First-principles data

1. (110)-oriented RhCoNiAl3 surface (space group #99), film thickness 6.2 Å: BEEF-vdW (remark: doubtful: it includes the strain energy of another functional's geometry) surface energy σ 1.85 J/m^2
2. HfTi7C2N2 (space group #25), Si incorporated on the C sublattice (Si_C) (site 2 of 2), 1 out of 8: LDA density of states within about 0.4 eV of the Fermi energy 0.607 states/eV per atom
3. Bi2Sb2S3Te3, 2D sheet: PBEsol ionization energy 5.27 eV
4. Au2Ag7 (space group P-31m): EAM (force field) volume per atom 16.9 Å3/atom
5. HfNbRh6 (space group P-6m2), Au substituting for Rh (site 2 of 2), 1 in 18: r2SCAN+SOC density of states within about 0.4 eV of the Fermi energy 0.783 states/eV per atom
6. Hg2ZnO3 (space group Cmc21): MACE-MPA-0+D3(BJ) (machine-learned potential) bulk elastic modulus 105 GPa
7. ordered Sr0.75Ca0.25S (space group #123), N incorporated on the S sublattice (N_S) (next to 6 Sr), 1 out of 16: DD-r2SCANH (remark: doubtful) calculated maximum gap around the Fermi energy 3.084 eV
8. (100)-oriented Ag2In3 surface (space group #12), film thickness 13.5 Å: rev-vdW-DF2 work function 4.15 eV